Simulation summary

Q: What does RPBE+D4 give for host-atom diffusion in bulk Ru (remark: the same calculation in r2SCAN missed its lab check)?
A: The formation energy of the Ru vacancy is 3.34 eV and the formation energy of the Ru self-interstitial is 9.05 eV.